compound & symmetry & theory & r2SCAN square-wire resistivity ρ (w = 8 nm, T = 300 K) [micro-ohm cm] \\
\hline
tetragonal Pt₄AlSi & P4/nmm & DFT (r2SCAN) & 20.6 \\